Computed values

Formula & Case & Functional & Remark & Isotropic ¹⁰³Rh hyperfine coupling a [MHz] & Axial ¹⁰³Rh hyperfine coupling b (A∥ = a + 2b) [MHz] \\
\hline
rutile (titanium dioxide) & Rh_{Ti} center, charge 0, spin 1/2, about C2h symmetry, nucleus: Rh with 6 O at 1.95 to 2.00 Å, part of the defect and with the most spin & r2SCAN on HSE06 geometries & transition-metal guests' couplings missed their lab check; the orbital term is left out, and may be large & 37.9 & 18.1 \\